{"formula": "CoRu3Ta4", "sg": "I4/mmm, No. 139", "xc": "SevenNet-0 (machine-learned potential)", "volume [Å³/atom]": 15.9}
{"formula": "MoPd7", "sg": "I4/mmm, No. 139", "case": "-1.5% equibiaxial strain in (100)", "xc": "r²SCAN+SOC", "density of states within about 0.2 eV of the Fermi level [states/eV per atom]": 0.832}
{"formula": "F6K2Ru", "sg": "P-3m1, No. 164", "xc": "PBEsol", "density of states within about 0.2 eV of the Fermi level [states/eV per atom]": 0.820, "spin polarisation near the Fermi level [%]": -100, "largest spin moment on one atom [μB]": 1.506}
{"formula": "AgAu3Sn3", "sg": "Cm, No. 8", "xc": "PET-OMat-S (machine-learned potential)", "formation energy [eV/atom]": -0.11}
{"formula": "ordered Cd0.2Hg0.8Se0.2Te0.8", "sg": "Imm2, No. 44", "xc": "LDA", "formation energy [eV/atom]": -0.17}
{"formula": "NbRb2S4V", "sg": "P-6m2, No. 187", "xc": "SevenNet-0 (machine-learned potential)", "lowest optical phonon at the zone centre (negative if imaginary) [cm⁻¹]": 47.83}
{"formula": "Mn2Fe3Sn3", "sg": "Pmmm", "case": "on the lattice of Mn2Fe3Ga3", "xc": "r2SCAN", "net magnetic moment [μB/atom]": 1.54}
{"formula": "C2H6Cl5TaTe", "sg": "Cmc21, No. 36", "case": "shear strain of +5.4% between the [010] and [001] directions", "xc": "revPBE0", "theoretical band gap [eV]": 3.57}
{"formula": "RuTa3", "sg": "P21/m", "xc": "PET-OMat-S (machine-learned potential)", "formation energy [eV/atom]": -0.20}
{"formula": "NbRu4Al3", "sg": "I4/mmm", "xc": "r²SCAN-L", "remark": "doubtful: it includes the strain energy of another functional's geometry", "energy relative to the P4/mmm order [meV/atom]": 20.46}
{"formula": "CoO6PtSr3", "sg": "R-3c, No. 167", "xc": "PBEsol", "volume [Å³/atom]": 13.3}
{"formula": "U2PdC2", "sg": "I4/mmm", "xc": "LDA", "density of states within about 0.2 eV of the Fermi level [states/eV per atom]": 1.981, "spin polarisation near the Fermi level [%]": 62.05, "shear modulus (Hill average) [GPa]": 43.55, "Young's modulus (Hill average) [GPa]": 120.9, "elastic constant C11 [GPa]": 215.2, "elastic constant C12 [GPa]": 184.1}
{"formula": "C6H2Cl2Te4", "sg": "P21/c, No. 14", "xc": "LDA", "remark": "doubtful", "density of states within about 0.4 eV of the Fermi level [states/eV per atom]": 0.129}
{"formula": "Au3V", "sg": "Pm-3m, No. 221", "xc": "OFR2", "density of states within about 0.2 eV of the Fermi level [states/eV per atom]": 0.842, "mean Fermi velocity [10⁵ m/s]": 3.073, "spin polarisation near the Fermi level [%]": 44.34, "largest spin moment on one atom [μB]": 2.553}
{"formula": "C4Mo3Ti3", "sg": "P3m1, No. 156", "xc": "r2SCAN", "formation energy [eV/atom]": -0.34}
{"formula": "CdSSe2Te3Zn5", "sg": "Pm, No. 6", "xc": "HSE06", "formation energy [eV/atom]": -0.70}